Computed values

Calculations on gaseous AlMe2(dmae)⁺ (doublet, cation of: (2-dimethylaminoethoxo)dimethylaluminium) with ωB97X-D3(BJ) yield a Hirshfeld atomic charge of Al of 0.57 e, a lowest net Hirshfeld charge of an individual CH₃ ligand of -0.07 e, a most positive methyl ligand charge (Hirshfeld) of 0.24 e, a Hirshfeld charge on the 2-dimethylaminoethoxo ligand of 0.26 e, a spin population (Hirshfeld) of the aluminum atom of 0.11 and a lowest Hirshfeld spin population among the CH3 ligands of 0.09. Calculations on gaseous AlH(OH)2⁻ (doublet, anion of: hydridodihydroxoaluminium) with ωB97X-D3(BJ) (remark: the ion is at best metastable) yield a Hirshfeld atomic charge of Al of -0.01 e, a Hirshfeld net atomic charge of the lone H substituent at the central Al of -0.23 e, a least positive Hirshfeld partial charge on a hydroxide ligand of -0.39 e, a highest Hirshfeld charge on an OH ligand of -0.37 e, a spin population (Hirshfeld) of the aluminum atom of 0.79 and a Hirshfeld spin population of the monatomic H ligand on the central Al of 0.06. Calculations on gaseous AlH(NH2)2⁺ (doublet, cation of: diamidohydridoaluminium) with ωB97X-D3(BJ) yield a Hirshfeld atomic charge of Al of 0.74 e, a Hirshfeld net atomic charge of the lone H substituent at the central Al of -0.09 e, a minimum Hirshfeld charge of any NH2 ligand of -0.03 e, a maximum amido ligand charge (Hirshfeld) of 0.39 e, a spin population (Hirshfeld) of the aluminum atom of 0.02 and a Hirshfeld spin population of the monatomic H ligand on the central Al of 0.00. With ωB97X-D3(BJ), we obtain for gaseous AlH3(PMe3) (name: trihydrido(trimethylphosphine)aluminium) a Hirshfeld atomic charge of Al of 0.19 e, a q_Hirshfeld of each terminal H on the central Al of -0.19 e and a Hirshfeld charge on the trimethylphosphine ligand of 0.38 e. Calculations on gaseous AlCl2(NiPr2) (name: dichloro(diisopropylamido)aluminium) with ωB97X-D3(BJ) yield a Hirshfeld atomic charge of Al of 0.53 e, a Hirshfeld (stockholder) charge of each Cl atom of -0.20 e and a Hirshfeld charge on the diisopropylamido ligand of -0.13 e. Calculations on gaseous AlCpCl (name: chloro(cyclopentadienyl)aluminium) with ωB97X-D3(BJ) yield a Hirshfeld atomic charge of Al of 0.34 e, a cyclopentadienyl Hirshfeld charge q(Cp) of -0.07 e, a Hirshfeld atomic charge of Cl of -0.27 e, a spin population (Hirshfeld) of the aluminum atom of 0.70, a Hirshfeld α − β electron population of the cyclopentadienyl ligand of 0.17 and a spin population (Hirshfeld) of the chlorine atom of 0.13. Calculations on gaseous Al(allyl)Me2⁺ (doublet, cation of: (allyl)dimethylaluminium) with ωB97X-D3(BJ) yield a Hirshfeld atomic charge of Al of 0.65 e, a total Hirshfeld charge of the allyl fragment of 0.50 e, a Hirshfeld charge on each CH3 ligand of -0.08 e, a spin population (Hirshfeld) of the aluminum atom of 0.10, a Hirshfeld spin population on the allyl ligand of 0.89 and a Hirshfeld Nα − Nβ for each methyl ligand of 0. Calculations on gaseous AlF2⁻ (singlet, anion of: aluminium difluoride) with ωB97X-D3(BJ) yield a Hirshfeld atomic charge of Al of -0.17 e and a Hirshfeld (stockholder) charge of each F atom of -0.41 e. Calculations on gaseous AlH(NiPr2) (name: (diisopropylamido)hydridoaluminium) with ωB97X-D3(BJ) yield a Hirshfeld atomic charge of Al of 0.31 e, a Hirshfeld net atomic charge of the lone H substituent at the central Al of -0.16 e, a Hirshfeld charge on the diisopropylamido ligand of -0.16 e, a spin population (Hirshfeld) of the aluminum atom of 0.78, a Hirshfeld spin population of the monatomic H ligand on the central Al of 0.10 and a Hirshfeld spin population on the diisopropylamido ligand of 0.11. With ωB97X-D3(BJ), we obtain for gaseous AlOF (name: fluorooxoaluminium) a Hirshfeld atomic charge of Al of 0.84 e, a Hirshfeld atomic charge of O of -0.57 e and a Hirshfeld atomic charge of F of -0.27 e. Calculations on gaseous AlCl(OH2)⁻ (doublet, in loosely held pieces, anion of: aquachloroaluminium) with ωB97X-D3(BJ) yield a Hirshfeld atomic charge of Al of -0.42 e, a Hirshfeld atomic charge of Cl of -0.41 e, a spin population (Hirshfeld) of the aluminum atom of 0.83 and a spin population (Hirshfeld) of the chlorine atom of 0.06. With ωB97X-D3(BJ), we obtain for gaseous Al(OMe)2⁻ (singlet, anion of: dimethoxoaluminium) a Hirshfeld atomic charge of Al of -0.11 e, a minimum q_Hirshfeld among the OMe ligands of -0.45 e and a max q_Hirshfeld(OMe ligand) of -0.44 e. With ωB97X-D3(BJ), we obtain for gaseous AlMeEt⁻ (singlet, anion of: ethyl(methyl)aluminium) a Hirshfeld atomic charge of Al of -0.18 e, a methyl ligand charge (Hirshfeld) of -0.39 e and a Hirshfeld (stockholder) charge of the coordinated ethyl group of -0.43 e. With ωB97X-D3(BJ), we obtain for gaseous Al(dmae)⁺ (doublet, cation of: (2-dimethylaminoethoxo)aluminium) a Hirshfeld atomic charge of Al of 0.67 e, a Hirshfeld charge on the 2-dimethylaminoethoxo ligand of 0.33 e, a spin population (Hirshfeld) of the aluminum atom of 0.84 and a Hirshfeld spin population on the 2-dimethylaminoethoxo ligand of 0.15. Calculations on gaseous AlMe2(OSiMe3)⁺ (doublet, cation of: dimethyl(trimethylsiloxo)aluminium) with ωB97X-D3(BJ) yield a Hirshfeld atomic charge of Al of 0.78 e, a lowest net Hirshfeld charge of an individual CH₃ ligand of 0.03 e, a most positive methyl ligand charge (Hirshfeld) of 0.29 e, a Hirshfeld charge on the trimethylsiloxo ligand of -0.10 e, a spin population (Hirshfeld) of the aluminum atom of 0.11 and a lowest Hirshfeld spin population among the CH3 ligands of 0.15. Calculations on gaseous AlHFCl⁺ (doublet, cation of: chlorofluorohydridoaluminium) with ωB97X-D3(BJ) yield a Hirshfeld atomic charge of Al of 0.97 e, a Hirshfeld atomic charge of H of 0.10 e, a Hirshfeld atomic charge of F of -0.21 e, a Hirshfeld atomic charge of Cl of 0.14 e, a spin population (Hirshfeld) of the aluminum atom of 0.18 and a spin population (Hirshfeld) of the hydrogen atom of 0.39. Calculations on gaseous AlH3(C2H4) (name: (ethylene)trihydridoaluminium) with ωB97X-D3(BJ) yield a Hirshfeld atomic charge of Al of 0.32 e, a q_Hirshfeld of each terminal H on the central Al of -0.18 e and a Hirshfeld charge of the ethene ligand of 0.19 e. With ωB97X-D3(BJ), we obtain for gaseous Al(SiH3) (name: (silyl)aluminium) a Hirshfeld atomic charge of Al of 0.20 e and a silyl group charge (Hirshfeld) of -0.20 e. Calculations on gaseous AlH(NEt2)⁺ (singlet, cation of: (diethylamido)hydridoaluminium) with ωB97X-D3(BJ) yield a Hirshfeld atomic charge of Al of 0.76 e, a Hirshfeld net atomic charge of the lone H substituent at the central Al of -0.07 e and a Hirshfeld partial charge on the diethylamino group of 0.31 e. Calculations on gaseous Al(NEtMe2) (name: (ethyldimethylamine)aluminium) with ωB97X-D3(BJ) yield a Hirshfeld atomic charge of Al of -0.21 e, a Hirshfeld charge on the ethyldimethylamine ligand of 0.21 e, a spin population (Hirshfeld) of the aluminum atom of 0.84 and a Hirshfeld spin population on the ethyldimethylamine ligand of 0.15. With ωB97X-D3(BJ), we obtain for gaseous AlCl2(hfac)⁻ (doublet, anion of: dichloro(hexafluoroacetylacetonato)aluminium) a Hirshfeld atomic charge of Al of 0.50 e, a Hirshfeld (stockholder) charge of each Cl atom of -0.31 e, a Hirshfeld charge on the hexafluoroacetylacetonato ligand of -0.89 e, a spin population (Hirshfeld) of the aluminum atom of 0.02, a spin population (Hirshfeld) of each chlorine atom of 0.00 and a Hirshfeld spin population on the hexafluoroacetylacetonato ligand of 0.98.